MGGAC gives MnNi2O6 (P-31m) a net moment of 0.33 μB per atom.
DFT-r2SCAN gives HfRuCoZn (F-43m) (on the lattice of HfRuCoAl) a net moment of 0.09 μB per atom.
LDA+U+SOC predicts that ErMnIr4 (F-43m) (remark: not the ground state) has a net moment of 1.24 μB per atom.
PBEsol+SOC predicts that Co5Si (P2/m) has a net moment of 1.03 μB per atom.
vdW-DF-cx predicts that TiMoPt6 (P4/mmm) has a net moment of 0.22 μB per atom.
DFT-PBEsol gives Co2Pt8ZnCd (I4/mmm) a net moment of 0.45 μB per atom.
LDA+U gives RbCrF6 (R-3) a net moment of 0.12 μB per atom.
DFT-PBEsol gives LiNiAl2 (Fm-3m) (on the lattice of LiPtAl2) a net moment of 0.00 μB per atom.
DFT-r2SCAN predicts that Sr2MnSeO6 (I4/m) (remark: not the ground state) has a net moment of 0.30 μB per atom.
DFT-r2SCAN predicts that TaRhNiLi (I-4m2) (using the TaRhNiCu cell parameters) has a net moment of 0.00 μB per atom.
PBEsol+SOC gives vanadium(II) chloride (C2/m) ([010], [001] shear strain component = +4.5%) a net moment of 0.00 μB per atom.
MS-B86bl gives TiAg (Pmma) a net moment of 0.68 μB per atom.